Calculated properties

## Mo(110)-(2×1) with 0.5 ML of O in threefold hollow sites, C atom (in C6H16NSi; bonded to H, N and 2 C; one of 2 alike) of reacted SiH3(NiPr2) (split into C6H16NSi (on O) and H (on Mo)), surface coverage 0.89 nm⁻²
r2SCAN ΔSCF on r2SCAN+rVV10 geometries results
remark: not checked against measurements; other products may be lower
initial-state part of the C 1s shift (relative to C bonded to H, N and 2 C in gaseous SiH3(NiPr2), after adding the adsorbate-free surface's work function): 0.95 eV

## clean TiN(100) slab, C atom (bonded to 2 H, C and Ga) of intact adsorbed GaEt3, surface coverage 0.86 nm⁻²
r2SCAN ΔSCF on r2SCAN+rVV10 geometries results
remark: not checked against measurements
initial-state part of the C 1s shift (relative to C bonded to 2 H, C and Ga in gaseous GaEt3, after adding the adsorbate-free surface's work function): -0.21 eV

## bare monoclinic HfO2(-111), C atom (bonded to 2 O, and to O and Hf of the surface) of intact adsorbed CO2, coverage 0.76 per nm²
r2SCAN ΔSCF on r2SCAN+rVV10 geometries results
remark: not checked against measurements
initial-state part of the C 1s shift (relative to C bonded to 2 O in gaseous CO2): 0.11 eV

## SiO2 on the polar faces of 4H-SiC, C atom (bonded to 1 C at 1.30 Å and 2 Si at 1.83 Å; bonded to the added C; 6.1 Å into the 4H-SiC from the interface at the C face (000-1) of 4H-SiC) at interstitial C (charge +1; spin moment 1 μB; 5.3 Å into the 4H-SiC from the interface at the C face (000-1) of 4H-SiC) in a stack
PBEsol ΔSCF on HSE06 geometries results
remark: atoms' shifts narrowly missed their lab check; one small model of the interface
initial-state part of the C 1s shift (relative to the mean line inside the 4H-SiC without the defect): 1.47 eV

## bare α-Al2O3(0001), C atom (bonded to 3 H and C; C-C 1.49 Å) of intact adsorbed acetone, coverage 0.73 per nm²
r2SCAN ΔSCF on r2SCAN+rVV10 geometries results
remark: not checked against measurements
initial-state part of the C 1s shift (relative to C bonded to 3 H and C in gaseous acetone): 1.46 eV

## bare W(110) surface, C atom (in C8H10O2Ru; bonded to 3 C and Ru; one of 2 alike) of reacted tricarbonyl(2,3-dimethylbutadiene)ruthenium (split into C8H10O2Ru (on W) and CO (on W)), surface coverage 0.88 nm⁻²
r2SCAN ΔSCF on r2SCAN+rVV10 geometries results
remark: not checked against measurements; other products may be lower
initial-state part of the C 1s shift (relative to C bonded to 3 C and Ru in gaseous Ru(dmbd)(CO)3, after adding the adsorbate-free surface's work function): 0.58 eV

## pristine p(2×2)-reconstructed Si(100) with buckled dimers, C atom (bonded to H and 2 C; one of 3 alike) of intact adsorbed pyridine, surface coverage 0.85 nm⁻²
r2SCAN ΔSCF on r2SCAN+rVV10 geometries results
remark: not checked against measurements
initial-state part of the C 1s shift (relative to C bonded to H and 2 C in gaseous pyridine, 1.39 and 1.39 Å from its heavy neighbours): 1.94 eV

## ruthenium (0001) bearing a complete H adlayer in the fcc positions, C atom (in C7H20NSi, which has no bond to the surface; bonded to 3 H and Si; C-Si 1.87 Å) of reacted SiMe3(NEt2) (turned into C7H20NSi (with H from the slab, with no bond to the surface)), surface coverage 0.99 nm⁻²
r2SCAN ΔSCF on r2SCAN+rVV10 geometries results
remark: not checked against measurements; other products may be lower
initial-state part of the C 1s shift (relative to C bonded to 3 H and Si in gaseous SiMe3(NEt2), after adding the adsorbate-free surface's work function): 3.03 eV

## bare Ir(111) surface, C atom (in C6H14NSi; bonded to 3 H and C; one of 4 alike) of reacted SiH3(NiPr2) (split into C6H14NSi (on Ir) and 3 × H (on Ir)), surface coverage 0.98 nm⁻²
r2SCAN ΔSCF on r2SCAN+rVV10 geometries results
remark: not checked against measurements; other products may be lower
initial-state part of the C 1s shift (relative to C bonded to 3 H and C in gaseous SiH3(NiPr2), after adding the adsorbate-free surface's work function): 1.29 eV